Calculated properties

HSE06 gives O in an interstitial position (O$_\text{i}$) in α-arsenic telluride (remark: this charge state isn't settled) a nearest-neighbor O-As distance (charge state 0) of 1.73 Å and a nearest-neighbor O-As distance (charge state -1) of 1.67 Å.